First-principles data

With DFT-r2SCAN, we obtain for an O atom (bonded to 1 In, 1 Ga and 1 Zn; 3.57 Å from the defect) at interstitial H (charge +1; as a hydroxyl; nearest metals In at 2.5 Å, Zn at 2.5 Å, Zn at 2.8 Å, In at 2.9 Å and In at 3.0 Å) in In-Ga-Zn oxide (amorphous, 3:2:1 metal atomic ratio) (remark: not checked against measurements; a learned potential made the glass; without the cell's charged background, about 0.2 eV higher per unit of positive charge; with the core hole its sign may differ) an initial-state contribution to the O 1s binding energy shift from the average over O atoms in the defect-free film of -0.41 eV and a change in the atom's initial-state O 1s binding energy on introducing the defect of 0.04 eV. Calculations on an O atom (bonded to 2 Ga and 1 Zn; 3.47 Å from the defect) at interstitial H (charge -1; as H on metal; nearest metals Ga at 1.5 Å, Zn at 2.1 Å, Ga at 2.7 Å, Zn at 2.9 Å and Ga at 3.1 Å) in amorphous Ga-Zn mixed oxide with a molar Ga-to-Zn ratio of 1:1 with DFT-r2SCAN (remark: not checked against measurements; a learned potential made the glass; usually not the lowest form at this charge; without the cell's charged background, about 0.2 eV higher per unit of positive charge; with the core hole its sign may differ) yield an initial-state contribution to the O 1s binding energy shift from the average over O atoms in the defect-free film of -0.04 eV and a change in the atom's initial-state O 1s binding energy on introducing the defect of -0.09 eV. With DFT-r2SCAN, we obtain for an O atom (bonded to 3 Ga; 2.53 Å from the defect) at an O vacancy (charge +2; the missing O was bonded to 2 Ga and 1 Zn; nearest metals Zn at 1.9 Å, Ga at 1.9 Å, Ga at 3.0 Å, Zn at 3.3 Å and Ga at 3.5 Å) in amorphous Ga-Zn mixed oxide with a molar Ga-to-Zn ratio of 2:1 (remark: not checked against measurements; a learned potential made the glass; without the cell's charged background, about 0.2 eV higher per unit of positive charge; with the core hole its sign may differ) an initial-state contribution to the O 1s binding energy shift from the average over O atoms in the defect-free film of 0.92 eV and a change in the atom's initial-state O 1s binding energy on introducing the defect of 0.92 eV. With DFT-r2SCAN, we obtain for an O atom (bonded to 2 In and 1 Ga; 3.76 Å from the defect) at interstitial H (charge +1; as a hydroxyl; nearest metals Ga at 2.4 Å, Ga at 2.5 Å, Ga at 2.6 Å, In at 2.8 Å and Ga at 2.8 Å) in amorphous In-Ga oxide (In:Ga = 1:5) (remark: not checked against measurements; a learned potential made the glass; without the cell's charged background, about 0.2 eV higher per unit of positive charge; with the core hole its sign may differ) an initial-state contribution to the O 1s binding energy shift from the average over O atoms in the defect-free film of 0.17 eV and a change in the atom's initial-state O 1s binding energy on introducing the defect of 0.17 eV. With DFT-r2SCAN, we obtain for an O atom (bonded to 2 In and 2 Zn; 3.70 Å from the defect) at an O vacancy (charge +2; the missing O was bonded to 2 In and 2 Zn; nearest metals In at 2.1 Å, Zn at 2.4 Å, In at 2.5 Å, Zn at 2.7 Å and Zn at 2.9 Å) in In-Ga-Zn oxide (amorphous, 5:1:3 metal atomic ratio) (remark: not checked against measurements; a learned potential made the glass; includes a lasting rearrangement of the glass; without the cell's charged background, about 0.2 eV higher per unit of positive charge; with the core hole its sign may differ) an initial-state contribution to the O 1s binding energy shift from the average over O atoms in the defect-free film of 0.34 eV and a change in the atom's initial-state O 1s binding energy on introducing the defect of 0.21 eV. With DFT-r2SCAN, we obtain for an O atom (bonded to 2 Ga and 2 Zn; to 1 Ga and 2 Zn without the defect; 3.17 Å from the defect) at an O vacancy holding one H (charge -1; as H on metal; the missing O was bonded to 2 In and 2 Zn; nearest metals In at 1.7 Å, Zn at 1.9 Å, In at 2.1 Å, Zn at 2.4 Å and Ga at 3.4 Å) in amorphous InGaZnO4 (cooled at 3 K/ps) (remark: not checked against measurements; a learned potential made the glass; it may ionize in a larger cell; metals trap two of the electrons, and in HSE06 such forms are almost never as stable as charge +1; without the cell's charged background, about 0.2 eV higher per unit of positive charge; with the core hole its sign may differ) an initial-state contribution to the O 1s binding energy shift from the average over O atoms in the defect-free film of 0.60 eV and a change in the atom's initial-state O 1s binding energy on introducing the defect of 0.82 eV. With DFT-r2SCAN, we obtain for an O atom (bonded to 1 In, 1 Ga and 1 Zn; 2.91 Å from the defect) at an O vacancy holding one H (charge -1; as H on metal; the missing O was bonded to 4 Zn; nearest metals Zn at 1.8 Å, Zn at 1.9 Å, Zn at 2.1 Å, Zn at 2.1 Å and Ga at 3.5 Å) in In-Ga-Zn oxide (amorphous, 5:1:6 metal atomic ratio) (remark: not checked against measurements; a learned potential made the glass; it may ionize in a larger cell; metals trap two of the electrons, and in HSE06 such forms are almost never as stable as charge +1; without the cell's charged background, about 0.2 eV higher per unit of positive charge; with the core hole its sign may differ) an initial-state contribution to the O 1s binding energy shift from the average over O atoms in the defect-free film of 0.44 eV and a change in the atom's initial-state O 1s binding energy on introducing the defect of 0.00 eV. Calculations on an O atom (bonded to 2 In and 1 Ga; 2.39 Å from the defect) at interstitial H (charge -1; as H on metal; nearest metals Ga at 1.5 Å, Ga at 1.9 Å, Ga at 2.8 Å, In at 3.0 Å and Ga at 3.1 Å) in amorphous In-Ga mixed oxide with a molar In-to-Ga ratio of 1:2 with DFT-r2SCAN (remark: not checked against measurements; a learned potential made the glass; usually not the lowest form at this charge; without the cell's charged background, about 0.2 eV higher per unit of positive charge; with the core hole its sign may differ) yield an initial-state contribution to the O 1s binding energy shift from the average over O atoms in the defect-free film of -0.39 eV and a change in the atom's initial-state O 1s binding energy on introducing the defect of -0.05 eV. With DFT-r2SCAN, we obtain for an O atom (bonded to 3 Ga; to 4 Ga without the defect; 2.49 Å from the defect) at an O vacancy holding one H (charge -1; as H on metal; the missing O was bonded to 3 Ga; nearest metals Ga at 1.9 Å, Ga at 1.9 Å, Ga at 2.0 Å, Ga at 2.6 Å and Ga at 3.2 Å) in amorphous Ga2O3 (remark: not checked against measurements; a learned potential made the glass; metals trap two of the electrons; without the cell's charged background, about 0.2 eV higher per unit of positive charge; with the core hole its sign may differ) an initial-state contribution to the O 1s binding energy shift from the average over O atoms in the defect-free film of -0.06 eV and a change in the atom's initial-state O 1s binding energy on introducing the defect of -0.28 eV. With DFT-r2SCAN, we obtain for an O atom (bonded to 2 In and 1 Zn; 1.75 Å from the defect) at interstitial H (charge -1; as a hydroxyl; nearest metals In at 2.6 Å, In at 2.6 Å, In at 2.7 Å, Zn at 2.9 Å and In at 2.9 Å) in amorphous In-Zn mixed oxide with a molar In-to-Zn ratio of 5:1 (remark: not checked against measurements; a learned potential made the glass; it may ionize in a larger cell; metals trap two of the electrons, and in HSE06 such forms are almost never as stable as charge +1; includes a lasting rearrangement of the glass; without the cell's charged background, about 0.2 eV higher per unit of positive charge; with the core hole its sign may differ) an initial-state contribution to the O 1s binding energy shift from the average over O atoms in the defect-free film of -0.05 eV and a change in the atom's initial-state O 1s binding energy on introducing the defect of 0.42 eV. Calculations on an O atom (bonded to 3 Ga; 2.90 Å from the defect) at interstitial H (charge -1; as a hydroxyl; nearest metals Ga at 2.4 Å, Ga at 2.5 Å, Ga at 2.6 Å, Ga at 2.6 Å and Ga at 2.9 Å) in amorphous Ga-Zn mixed oxide with a molar Ga-to-Zn ratio of 5:1 with DFT-r2SCAN (remark: not checked against measurements; a learned potential made the glass; metals trap two of the electrons; includes a lasting rearrangement of the glass; without the cell's charged background, about 0.2 eV higher per unit of positive charge; with the core hole its sign may differ) yield an initial-state contribution to the O 1s binding energy shift from the average over O atoms in the defect-free film of -0.01 eV and a change in the atom's initial-state O 1s binding energy on introducing the defect of 0.12 eV. Calculations on an O atom (bonded to 2 In and 1 Ga; 2.45 Å from the defect) at an O vacancy holding two H (charge +2; as one H on metal and a hydroxyl; the missing O was bonded to 4 In; nearest metals In at 2.1 Å, In at 2.2 Å, In at 2.5 Å, In at 2.6 Å and Ga at 3.6 Å) in amorphous In-Ga mixed oxide with a molar In-to-Ga ratio of 2:1 with DFT-r2SCAN (remark: not checked against measurements; a learned potential made the glass; without the cell's charged background, about 0.2 eV higher per unit of positive charge; with the core hole its sign may differ) yield an initial-state contribution to the O 1s binding energy shift from the average over O atoms in the defect-free film of 0.05 eV and a change in the atom's initial-state O 1s binding energy on introducing the defect of 0.15 eV. With DFT-r2SCAN, we obtain for an O atom (bonded to 2 In and 2 Zn; 3.78 Å from the defect) at an O vacancy holding one H (charge +1; as H on metal; the missing O was bonded to 2 In and 2 Zn; nearest metals Zn at 1.8 Å, In at 2.0 Å, In at 2.5 Å, Zn at 2.7 Å and In at 3.5 Å) in In-Ga-Zn oxide (amorphous, 2:1:3 metal atomic ratio) (remark: not checked against measurements; a learned potential made the glass; without the cell's charged background, about 0.2 eV higher per unit of positive charge; with the core hole its sign may differ) an initial-state contribution to the O 1s binding energy shift from the average over O atoms in the defect-free film of 0.93 eV and a change in the atom's initial-state O 1s binding energy on introducing the defect of 0.09 eV. Calculations on an O atom (neighbours Ga at 1.92 Å (which has 3 O), In at 2.10 Å (6 O), In at 2.12 Å (6 O); 3.14 Å from the defect) at an O vacancy with one H 3.3 Å away (charge -1; as H on metal; the missing O was bonded to 2 Ga and 1 Zn; the metals nearest to the vacant site are Ga at 1.6 Å, In at 2.0 Å, Ga at 2.2 Å, Zn at 3.3 Å and In at 3.7 Å) in amorphous In-Ga-Zn oxide (In:Ga:Zn = 10:1:1) with DFT-r2SCAN (remark: not checked against measurements; a learned potential made the glass; it may ionize in a larger cell; metals trap two of the electrons, and in HSE06 such forms are almost never as stable as charge +1; includes a lasting rearrangement of the glass; without the cell's charged background, about 0.2 eV higher per unit of positive charge; with the core hole its sign may differ) yield an initial-state contribution to the O 1s binding energy shift from the average over O atoms in the defect-free film of -0.22 eV and a change in the atom's initial-state O 1s binding energy on introducing the defect of -0.60 eV. Calculations on an O atom (neighbours Zn at 1.85 Å (which has 4 O), Zn at 1.95 Å (4 O), In at 2.15 Å (5 O); 2.55 Å from the defect) at interstitial H (charge -1; as H on metal; nearest metals Zn at 1.6 Å, In at 1.9 Å, In at 2.3 Å, Zn at 3.0 Å and Zn at 3.5 Å) in In-Ga-Zn oxide (amorphous, 3:1:1 metal atomic ratio) with DFT-r2SCAN (remark: not checked against measurements; a learned potential made the glass; usually not the lowest form at this charge; without the cell's charged background, about 0.2 eV higher per unit of positive charge; with the core hole its sign may differ) yield an initial-state contribution to the O 1s binding energy shift from the average over O atoms in the defect-free film of -1.00 eV and a change in the atom's initial-state O 1s binding energy on introducing the defect of -0.34 eV. Calculations on an O atom (bonded to 3 Ga; 3.06 Å from the defect) at an O vacancy holding one H (charge -1; as H on metal; the missing O was bonded to 1 In and 3 Ga; nearest metals Ga at 1.8 Å, Ga at 2.0 Å, In at 2.5 Å, Ga at 2.5 Å and Ga at 3.1 Å) in In-Ga-Zn oxide (amorphous, 1:4:1 metal atomic ratio) with DFT-r2SCAN (remark: not checked against measurements; a learned potential made the glass; metals trap two of the electrons, and in HSE06 such forms are almost never as stable as charge +1; without the cell's charged background, about 0.2 eV higher per unit of positive charge; with the core hole its sign may differ) yield an initial-state contribution to the O 1s binding energy shift from the average over O atoms in the defect-free film of -0.80 eV and a change in the atom's initial-state O 1s binding energy on introducing the defect of -0.43 eV. Calculations on an O atom (of a hydroxyl; neighbours Zn at 2.10 Å (which has 4 O), Zn at 2.13 Å (4 O), In at 2.19 Å (5 O); H at 0.989 Å; 0.99 Å from the defect) at interstitial H (charge -1; as a hydroxyl; nearest metals Zn at 2.5 Å, Zn at 2.6 Å, Ga at 2.7 Å, In at 2.9 Å and Zn at 3.0 Å) in In-Ga-Zn oxide (amorphous, 1:1:2 metal atomic ratio) with DFT-r2SCAN (remark: not checked against measurements; a learned potential made the glass; metals trap two of the electrons, and in HSE06 such forms are almost never as stable as charge +1; includes a lasting rearrangement of the glass; without the cell's charged background, about 0.2 eV higher per unit of positive charge; with the core hole its sign may differ) yield an initial-state contribution to the O 1s binding energy shift from the average over O atoms in the defect-free film of 0.69 eV and a change in the atom's initial-state O 1s binding energy on introducing the defect of 0.61 eV. With DFT-r2SCAN, we obtain for an O atom (bonded to 2 In and 2 Zn; 2.71 Å from the defect) at an O vacancy holding two H (charge 0; as two H on metals; the missing O was bonded to 3 In and 1 Zn; nearest metals In at 2.0 Å, In at 2.1 Å, In at 2.4 Å, Zn at 2.7 Å and In at 3.3 Å) in amorphous In-Zn mixed oxide with a molar In-to-Zn ratio of 2:1 (remark: not checked against measurements; a learned potential made the glass; with the core hole its sign may differ) an initial-state contribution to the O 1s binding energy shift from the average over O atoms in the defect-free film of 0.02 eV and a change in the atom's initial-state O 1s binding energy on introducing the defect of -0.11 eV. With DFT-r2SCAN, we obtain for an O atom (bonded to 1 Ga and 3 Zn; 2.77 Å from the defect) at an O vacancy holding two H (charge 0; as two H on metals; the missing O was bonded to 2 Ga and 1 Zn; nearest metals Zn at 1.7 Å, Ga at 2.3 Å, Ga at 2.3 Å, Zn at 3.4 Å and Ga at 3.4 Å) in amorphous Ga-Zn mixed oxide with a molar Ga-to-Zn ratio of 1:2 (remark: not checked against measurements; a learned potential made the glass; with the core hole its sign may differ) an initial-state contribution to the O 1s binding energy shift from the average over O atoms in the defect-free film of 0.46 eV and a change in the atom's initial-state O 1s binding energy on introducing the defect of 0.01 eV. Calculations on an O atom (neighbours In at 2.07 Å (which has 5 O), In at 2.13 Å (6 O), In at 2.15 Å (6 O), In at 2.54 Å (4 O); 3.6 Å from the defect) at an O vacancy holding one H (charge -1; as H on metal; the missing O was bonded to 1 In and 2 Ga; nearest metals Ga at 1.7 Å, In at 1.8 Å, Ga at 2.1 Å, Ga at 3.0 Å and Ga at 3.5 Å) in In-Ga-Zn oxide (amorphous, 2:3:1 metal atomic ratio) with DFT-r2SCAN (remark: not checked against measurements; a learned potential made the glass; the structure isn't a minimum in HSE06; metals trap two of the electrons, and in HSE06 such forms are almost never as stable as charge +1; includes a lasting rearrangement of the glass; without the cell's charged background, about 0.2 eV higher per unit of positive charge; with the core hole its sign may differ) yield an initial-state contribution to the O 1s binding energy shift from the average over O atoms in the defect-free film of -0.34 eV and a change in the atom's initial-state O 1s binding energy on introducing the defect of -0.40 eV. With DFT-r2SCAN, we obtain for an O atom (bonded to 3 In; 3.28 Å from the defect) at an O vacancy holding one H (charge +1; as H on metal; the missing O was bonded to 1 In and 2 Ga; nearest metals Ga at 1.9 Å, In at 2.3 Å, Ga at 2.8 Å, In at 3.5 Å and In at 3.6 Å) in amorphous In-Ga oxide (In:Ga = 1:1) (remark: not checked against measurements; a learned potential made the glass; without the cell's charged background, about 0.2 eV higher per unit of positive charge; with the core hole its sign may differ) an initial-state contribution to the O 1s binding energy shift from the average over O atoms in the defect-free film of -0.27 eV and a change in the atom's initial-state O 1s binding energy on introducing the defect of 0.15 eV. With DFT-r2SCAN, we obtain for an O atom (bonded to 4 In; 3.17 Å from the defect) at interstitial H (charge +1; as a hydroxyl; nearest metals Zn at 2.5 Å, In at 2.6 Å, In at 2.6 Å, In at 3.3 Å and Zn at 3.4 Å) in In-Ga-Zn oxide (amorphous, 4:1:1 metal atomic ratio) (remark: not checked against measurements; a learned potential made the glass; without the cell's charged background, about 0.2 eV higher per unit of positive charge; with the core hole its sign may differ) an initial-state contribution to the O 1s binding energy shift from the average over O atoms in the defect-free film of 0.12 eV and a change in the atom's initial-state O 1s binding energy on introducing the defect of -0.04 eV. Calculations on an O atom (bonded to 1 Ga and 3 Zn; 3.69 Å from the defect) at interstitial H (charge -1; as a hydroxyl; nearest metals Ga at 2.2 Å, Ga at 2.5 Å, Zn at 2.6 Å, Zn at 2.6 Å and Zn at 2.9 Å) in amorphous Ga-Zn mixed oxide with a molar Ga-to-Zn ratio of 1:5 with DFT-r2SCAN (remark: not checked against measurements; a learned potential made the glass; it may ionize in a larger cell; metals trap two of the electrons, and in HSE06 such forms are almost never as stable as charge +1; without the cell's charged background, about 0.2 eV higher per unit of positive charge; with the core hole its sign may differ) yield an initial-state contribution to the O 1s binding energy shift from the average over O atoms in the defect-free film of 0.42 eV and a change in the atom's initial-state O 1s binding energy on introducing the defect of 0.08 eV. With DFT-r2SCAN, we obtain for an O atom (bonded to 1 Ga and 3 Zn; 2.58 Å from the defect) at interstitial H (charge -1; as H on metal; nearest metals Zn at 1.7 Å, Zn at 1.7 Å, Ga at 2.6 Å, Ga at 3.0 Å and Zn at 3.6 Å) in In-Ga-Zn oxide (amorphous, 1:3:2 metal atomic ratio) (remark: not checked against measurements; a learned potential made the glass; usually not the lowest form at this charge; without the cell's charged background, about 0.2 eV higher per unit of positive charge; with the core hole its sign may differ) an initial-state contribution to the O 1s binding energy shift from the average over O atoms in the defect-free film of 0.16 eV and a change in the atom's initial-state O 1s binding energy on introducing the defect of 0.15 eV.